| Crystal | Case | Functional | Remark | In 3d core-electron binding energy shift (ΔCEBE) from gas-phase InCl$_3$ (vacuum-level reference) to the solid (amorphous InGa$_3$Zn$_2$O$_8$ VBM reference) [eV] |
|---|---|---|---|---|
| a-Al$_2$O$_3$-coated a-InGa$_3$Zn$_2$O$_8$ | mean line of the regular In atoms inside the amorphous InGa3Zn2O8 in a stack | HSE06 ΔSCF | one small model of the interface | -11.11 |